OH-terminated α-cristobalite SiO2(101), 4.9 single SiOH/nm², reaction O-AlEt2* + O3 → O-AlEt(CH2CH2-OOOH)* (oxidant's insertion; following O-H* + AlEt3 → O-AlEt2* + C2H6; the grafted Al is bonded to one O and one OH of the surface), 1.63 nm² cell
functional: r2SCAN+rVV10
remark: not checked against measurements; a higher saddle may lie on the way; a lower path may exist; a spin crossing wasn't calculated; one determinant describes ozone poorly
transition-state energy (relative to the separated reactants): -0.72 eV
reverse barrier (from an intermediate): 1.79 eV